Computed values

| Formula | Case | Theory | Remark | Result |
|---|---|---|---|---|
| amorphous HfSiO₄ network | reaction Si-O + CH3OH → Si-OCH3 + H-O of one molecule with one Si-O bond, 3 typical bonds, averaged | r2SCAN on r2SCAN+rVV10 geometries | barely checked against measurements; a learned potential made the glass; probably about 0.2 eV too low, to judge by coupled cluster on molecules; the search is unsure in glasses with a metal; at some sites the attacked bond doesn't fully break; at some sites a higher saddle may lie on the way | barrier height ΔE‡ relative to the infinitely separated molecule and glass 2.26 eV |
| β-Si₃N₄(0001) functionalized with 6.0 NH₂ and 6.0 NH per square nanometer | reaction N-InMe2* + N2H4 → N-InMe(NHNH2)* + CH4 (co-reactant's ligand exchange; following N-H* + InMe3 → N-InMe2* + CH4; the grafted In is bonded to one N and two NH2 of the surface), 1.50 nm² supercell | rev-vdW-DF2//r2SCAN+rVV10 | r2SCAN+rVV10 missed its lab check on barriers | TS energy relative to isolated reactants 0.75 eV; reverse energy barrier from the product state before desorption 1.44 eV |
| amorphous SiOCN with 11 at.% H (Si₄₀O₄₀N₁₈C₁₀H₁₄ model) | reaction Si-N + HBr → Si-Br + H-N of one molecule with one Si-N bond, lowest among the bonds of this kind examined | r2SCAN on r2SCAN+rVV10 geometries | barely checked against measurements; the glass is a bond-switching model; probably about 0.2 eV too low, to judge by coupled cluster on molecules; the attacked bond doesn't fully break | barrier height ΔE‡ relative to the infinitely separated molecule and glass 0.38 eV |
| dried amorphous SiO2, with strained, exposed Si and 1.4 free OH per nm² | reaction O-H* + SiH3(NiPr2) → O-SiH3* + HNiPr2 (first ligand exchange), 1.45 nm² supercell | RPBE//r2SCAN+rVV10 | r2SCAN+rVV10 missed its lab check on barriers; one patch of a glass that a learned potential made | TS energy relative to isolated reactants 0.94 eV; reverse energy barrier from the product state before desorption 0.95 eV; overall barrier for reaction and desorption, taken as the largest uphill energy difference from any earlier to any later state 0.94 eV |